1. Ti4Co3Pd (No. 166): r2SCAN electronic DOS in a window of about ±0.2 eV centered on the Fermi energy 0.920 states/eV per atom, DOS spin polarization near EF -0.79 %, highest spin moment of any atom 1.530 μ_B
2. Ba2SrGe6 (No. 71), potassium substitutional on strontium, 1 out of 4: PBEsol electronic DOS in a window of about ±0.4 eV centered on the Fermi energy 0.304 states/eV per atom
3. Sr2CdTeO6 (C2/m), (010) surface, 8.6 Å film: HSE06 EA 4.2 eV
4. Ba2SrAg (No. 62), (100)-oriented surface, 8.5 Å thick: r2SCAN electronic DOS in a window of about ±0.2 eV centered on the Fermi energy 1.220 states/eV per atom
5. RhPt3In, (001)-oriented film, film thickness ca. 8 Å, Miller indices {110} referred to the underlying tetragonal lattice: HISS+SOC calculated Eg 0.0 eV
6. Ca2Pt2Pd2P3 (No. 119), neutral antisite palladium on the phosphorus sublattice (4-fold site), simulation box of 36 atoms: HISS electronic DOS in a window of about ±0.4 eV centered on the Fermi energy 0.248 states/eV per atom
7. BaCoTe2O8 (No. 12): r2SCAN+rVV10 (remark: doubtful) harmonic mean of the directional hole effective masses 2.982 m0
8. FeGeO3 clinopyroxene (No. 15), (001)-oriented surface, 10.0 Å thick: EV93 net spin moment 0.8 Bohr magnetons per atom
9. K2W2O7 (No. 14), (010)-oriented surface, 13.7 Å thick: HSE06 surface energy 0.2 J m⁻²
10. RuPdSi4 (No. 166): PBEsol electronic DOS in a window of about ±0.4 eV centered on the Fermi energy 0.368 states/eV per atom
11. V2WSi6 (No. 21), (001)-oriented surface, 6.4 Å thick: optB86b-vdW (remark: doubtful: it includes the strain energy of another functional's geometry) surface energy 2.4 J m⁻²
12. VSiC2 (No. 156), bismuth substitutional on silicon (site 2 of 3), 1 out of 12: HSE06 electronic DOS in a window of about ±0.4 eV centered on the Fermi energy 0.227 states/eV per atom
13. Ta2Pd9Ga (No. 123), neutral vacant palladium site (site 3 of 4), 24 atoms per supercell, pure elements as reference: r2SCAN energy of formation 2.2 eV
14. thortveitite-type Sc2Ge2O7 (No. 12), (110)-oriented surface, 10.3 Å thick: TM (remark: doubtful: it includes the strain energy of another functional's geometry) surface energy 1.0 J m⁻²
15. ordered In0.1Al0.9Sb (No. 1), titanium substitutional on aluminum (site 9 of 9), 1 out of 18: r2SCAN+D3(BJ)-ATM (remark: doubtful: the cell isn't fully relaxed) ΔE_sub 0.9 eV
16. Ga3Al2P3Sb2 (No. 44): r2SCAN electron band mass 0.34 m0